Simulation summary

According to optB88-vdW//rev-vdW-DF2, the reaction Ir(MeCp)(cod)* → Ir(cyclo[CCH2CH2CHCHCH2CH2CH])(MeCp)* + H* on Ir(211) precovered with 1.1 (MeCp) per nm² (1.82 nm² cell, cod: 1,5-cyclooctadiene) (remark: the same calculation in rev-vdW-DF2 missed its lab check on clean surfaces' barriers) has a transition-state energy relative to the gas-phase reactant of -3.30 eV. At the optB88-vdW//rev-vdW-DF2 level, the surface step chd* → cyclo[CH2CHCHCHCHCH]* + H* on the Ru(0001) surface carrying 2.0 preadsorbed CH2CHCHCH2 per nm² (1.02 nm² cell, chd: 1,3-cyclohexadiene) (remark: the same calculation in rev-vdW-DF2 missed its lab check on clean surfaces' barriers; the barrier may be too high, as the path starts above the reactants' lowest state; any barrier to entering the layer is left out) shows a transition-state energy relative to the gas-phase reactant of -1.53 eV.